GaN(10-10), with one OH on each top Ga and one H on each top N, after adsorbing 2.0 HCl per nm², removal of one surface atom as NH3(g), 0.99 nm² cell | r2SCAN+rVV10 (remark: not checked against measurements; an upper bound) | removal energy (at the easiest site found, with any ligands taken from the surface) 0.44 eV
the reaction Ir(C2H4)2(acac)* + H* → Ir(C2H4)2* + Hacac* on Ir(100), Hacac: acetylacetone (enol), acac: acetylacetonate | rev-vdW-DF2 (remark: the saddle is only one stage's, and another may be higher; DFT didn't follow the whole path; an earlier saddle may be higher) | Ir-O distance in the transition state (breaking bond) 3.00 Å | O-H distance in the transition state (forming bond) 1.31 Å | magnitude of the transition state's imaginary frequency (rigid slab) 1326 cm-1 | net Bader charge on the adsorbate in the transition state -0.20 e | zero-point correction to the forward barrier -0.01 eV